First-principles data

Compound & System & Method & Remark & Mean bond distance of the stretching bonds [Å] & Longitudinal Cartesian force constant between the bonded atoms [eV/Å²] & H-bond contact distance between H and O [Å] \\
\hline
hydroxylated α-cristobalite SiO2(101) (single silanols, 4.9 OH/nm²) & band of the O-H stretch of weakly hydrogen-bonded OH bonded to Si (the higher in wavenumber of 2 such; 2 modes per cell) at the reacting site after the step O-SiMe3* + AlCl3 → O-AlCl2* + SiMe3Cl (earlier: SiMe3(NMe2) binds at O-H and loses NMe2 as HNMe2), cell covering 1.6 square nanometres & r²SCAN+rVV10 & the product may have lower forms & 0.965 & 48.4 & 2.49 \\